DFT results

According to DFT (PBEsol), a neutral Sr-on-Mg antisite defect (site 2 of 3) in SrCa$_2$Mg$_9$ in R$\bar{3}$m, No. 166 (48-atom cell) has a DOS within ~0.4 eV of E$_F$ of 0.633 states/eV per atom.
At the DFT (PBEsol) level, Nb$_2$WTiC$_4$ in R3m, No. 160 shows a DOS within ~0.4 eV of E$_F$ of 0.352 states/eV per atom.
According to DFT-LDA, NiC$_2$N$_2$SeS in Cm, No. 8 has an atomic volume of 15.3 Å³ per atom.
At the rVV10 level, a two-dimensional structure of LiCrBr$_4$ in P2/m, No. 10 (3 layers) shows an IP of 6.35 eV.
According to r2SCAN meta-GGA, a (100) slab of Rb$_2$CuAuCl$_6$ in I4/mmm, No. 139 (10.5 Å film) has a calculated band gap of 0.45 eV.
According to MACE-MPA-0 (machine-learned potential), Rh substituting for Nb in KNbO3 in Pm (1 in 6) has a substitution energy of 8.05 eV.
According to r2SCAN meta-GGA, a (11$\bar{2}$0) slab of BaPdCuSi in R3m, No. 160 (8.4 Å film) has a nearest-neighbor distance averaged over all atoms of 2.589 Å, a z$_{max}$ − z$_{min}$ of the slab's atomic positions of 7.334 Å and a shortest interatomic contact of 2.351 Å.
According to r2SCAN meta-GGA, Mg substituting for Ag (site 3 of 3) in PdNi2Ag3In9 in P3m1 (1 in 9) has a DOS within ~0.4 eV of E$_F$ of 0.303 states/eV per atom.
According to DFT (PBEsol), an I-for-Te substitution in Sn$_3$Te in P4/mmm, No. 123 (1 in 8) has a DOS within ~0.4 eV of E$_F$ of 0.472 states/eV per atom.
According to HSE06 hybrid DFT, a neutral As-on-Sb antisite in Sc2AsSb in P63/mmc (32-atom cell) (remark: doubtful) has a DOS within ~0.4 eV of E$_F$ of 0.128 states/eV per atom.
According to r2SCAN meta-GGA, ordered Mg$_{0.5}$Zn$_{0.5}$Hf$_{0.5}$Zr$_{0.5}$ in P4mm, No. 99 has an a-axis lattice constant of 3.119 Å, a unit cell dimension c of 8.289 Å, a theoretical density of 7.403 g cm⁻³, a nearest-neighbor distance averaged over all atoms of 2.920 Å and a shortest interatomic contact of 2.807 Å.
According to BEEF-vdW, CuIn$_3$ in P2$_1$/m, No. 11 has a DOS within ~0.2 eV of E$_F$ of 0.381 states/eV per atom.
At the PBEsol+DMFT level, a Fe-for-Sn substitution in Sc$_2$TiSnN in P4/mmm, No. 123 (12.5% Fe) shows a largest long-lived d-shell local moment in the paramagnetic state of 1.720 μB and a largest instantaneous d-shell magnetic moment of 2.350 μB.
According to optPBE-vdW, a neutral Te vacancy (site 1 of 2) in Ag2SnGeTe4 in Fmm2 (32-atom cell, from the pure elements) (remark: doubtful: it includes the strain energy of another functional's geometry) has an energy of formation of 0.14 eV.
According to DFT (PBEsol), Mg$_2$AuGaSe$_4$ in I$\bar{4}$2m, No. 121 has an atomic volume of 25.2 Å³ per atom.
According to r2SCAN meta-GGA, Pd substituting for Pt in Sc3Pt2Au in P4/mmm (1 in 8) has an a-axis lattice constant of 3.299 Å, a unit cell dimension c of 10.08 Å, a mean distance between the dopant and its 8 nearest neighbours of 2.860 Å and a change in average atomic volume of 0.054 %.
At the TASK level, a neutral vacant Pt site in Pt$_3$In in P6$_3$/mmc, No. 194 (24-atom cell) shows a DOS within ~0.4 eV of E$_F$ of 0.641 states/eV per atom.
According to optB88-vdW, a neutral vacant Hf site (next to 3 Se and 3 Te) in a sheet of Hf$_2$TiSe$_4$Te$_2$ (27-atom cell) has a DOS within ~0.4 eV of E$_F$ of 0.231 states/eV per atom.
According to DFT-LDA, a (100) slab of ordered In$_{0.5}$Ga$_{0.5}$S$_{0.5}$Se$_{0.5}$ in Pmn2$_1$, No. 31 (5.8 Å film) has a calculated band gap of 0.57 eV.
At the DFT-LDA level, a (100) slab of Zr$_8$Au in I4/mmm, No. 139 (4.8 Å film) shows a DOS within ~0.2 eV of E$_F$ of 1.762 states/eV per atom.
According to DFT (PBEsol), an Ag-for-Mn substitution in MnFePd$_3$Ni$_3$ in P4mm, No. 99 (1 in 4) has an a-axis lattice constant of 3.739 Å, a unit cell dimension c of 7.214 Å, a mean distance between the dopant and its 12 nearest neighbours of 2.705 Å and a change in average atomic volume of 0.810 %.
At the HSE06 hybrid DFT level, a neutral vacant Cd site (site 2 of 2) in CdBiSb in P1, No. 1 (36-atom cell, from the pure elements) (remark: doubtful: it includes the strain energy of another functional's geometry) shows an energy of formation of 0.27 eV.
According to DFT (PBEsol), KRbNbBr$_2$I$_4$ in C2, No. 5 has a DOS within ~0.4 eV of E$_F$ of 0.733 states/eV per atom and an E$_{mix}$ (ref. Rb$_2$NbBr$_2$I$_4$ and K$_2$NbBr$_2$I$_4$, both C2/m) of 0.714 meV atom⁻¹.
At the WC level, a (001) slab of Nb$_4$Ru in C2/m, No. 12 (8.5 Å film) shows a DOS within ~0.2 eV of E$_F$ of 0.984 states/eV per atom.